Simulation summary

According to r2SCAN meta-GGA, a neutral In-site vacancy (site 2 of 8) in In8N5P3 (space group Pm, no. 6) (supercell of 32 atoms) (remark: doubtful: a label or description may not fit the structure that was computed) has a mean outward shift of the defect site's first shell of neighbours of -0.028 Å and a largest shift of a host atom of 3.161 Å.
According to r2SCAN meta-GGA, a neutral In vacancy in MgIn2Se4 (space group P-42m) (28-atom cell) has a mean outward shift of the defect site's first shell of neighbours of -0.657 Å and a largest shift of a host atom of 0.919 Å.
At the r2SCAN meta-GGA level, a neutral H vacancy in Ca5P3H (space group P63/mcm) (36-atom cell) shows a mean outward shift of the defect site's first shell of neighbours of 0.062 Å and a largest shift of a host atom of 0.080 Å.
According to r2SCAN meta-GGA, a neutral Pb-site vacancy in Pb2AuI7 (space group P-1, no. 2) (supercell of 30 atoms) has a mean outward shift of the defect site's first shell of neighbours of 0.058 Å and a largest shift of a host atom of 0.935 Å.
According to r2SCAN meta-GGA, a neutral In-site vacancy (site 4 of 4) in In7NP6 (space group Imm2, no. 44) (supercell of 28 atoms) has a mean outward shift of the defect site's first shell of neighbours of -0.129 Å and a largest shift of a host atom of 0.678 Å.
According to r2SCAN+rVV10, a neutral Ni-site vacancy in NiSe (nickel monoselenide) (space group P-3m1, no. 164) (supercell of 36 atoms) has a mean outward shift of the defect site's first shell of neighbours of -0.079 Å and a largest shift of a host atom of 0.092 Å.
At the r2SCAN meta-GGA level, a neutral O vacancy in MnB2GeO6 (space group R-3) (40-atom cell) shows a mean outward shift of the defect site's first shell of neighbours of -0.151 Å and a largest shift of a host atom of 0.284 Å.
At the r2SCAN meta-GGA level, a neutral Co vacancy in CoAuIn3 (space group P3m1) (30-atom cell) shows a mean outward shift of the defect site's first shell of neighbours of 0.004 Å and a largest shift of a host atom of 0.086 Å.
According to r2SCAN meta-GGA, a neutral Mg-site vacancy (12-fold site) in SrMg6Au4 (space group P-6m2, no. 187) (supercell of 33 atoms) has a mean outward shift of the defect site's first shell of neighbours of -0.027 Å and a largest shift of a host atom of 0.186 Å.
At the r2SCAN meta-GGA level, a neutral Ga vacancy (next to 3 As and 1 P) in InGa5P3As3 (space group Pmm2) (24-atom cell) shows a mean outward shift of the defect site's first shell of neighbours of -0.182 Å and a largest shift of a host atom of 0.276 Å.
At the r2SCAN meta-GGA level, a neutral Al-site vacancy (next to 2 N) in Ga3Al3NAs5 (space group Pm, no. 6) (supercell of 24 atoms) (remark: doubtful: the result may have an error that comes from the set-up or the analysis) shows a mean outward shift of the defect site's first shell of neighbours of 0.329 Å.
According to r2SCAN meta-GGA, neutral antisite La on the Al sublattice (site 1 of 4) in SrLa3Al8 (space group Cm, no. 8) (supercell of 36 atoms) has a mean outward shift of the defect site's first shell of neighbours of 0.156 Å and a largest shift of a host atom of 0.161 Å.